Task: estimate the HSE06 hybrid DFT result for the (100) surface plane of B2Ba2CaS6 [C2/m] (film thickness 9.9 Å).
Answer: average nearest-neighbour interatomic distance 2.148 Å, separation of the film's two opposite outermost atomic planes 9.734 Å and separation of the closest pair of atoms 1.766 Å

Q: What does r2SCAN+D3(BJ) give for the (001) surface plane of orthorhombic yttrium indate (film thickness 5.5 Å)?
A: The surface energy is 1.63 J/m².

Task: estimate the r2SCAN meta-GGA result for VTaO4 [C2/m].
Answer: largest atomic spin magnetic moment 1.561 μB

Q: What does r2SCANh give for HgS2Zn [Pm]?
A: The calculated widest DOS gap near the Fermi level E_F is 1.350 eV and the calculated energy separation between the highest filled and lowest empty states is 1.350 eV.

Q: What does MS-PBEl give for Hf_S× (next to 3 Hf and 3 Sc) in C2HfS2Sc3 [P3m1] (32-atom supercell)?
A: The near-Fermi-level density of states (DOS, window half-width ≈ 0.4 eV) is 0.289 states/eV per atom.

Q: What does DFT-LDA give for a 2D sheet of S7SeSn3Zr [Pm] (2-layer)?
A: The energy of cleavage is 0.23 J/m².

Q: What does r2SCAN meta-GGA give for the (110) surface of Ti5NbCo4 [P4/mmm] (4.2 Å film) (remark: doubtful)?
A: The surface energy is 2.14 J/m².

Q: What does BEEF-vdW give for v_Zr× (site 1 of 3) in HfN5NbZr3 [R3m] (relative to the pure elements, supercell of 30 atoms) (remark: doubtful: it includes the strain energy of another functional's geometry)?
A: The defect formation energy is 2.03 eV.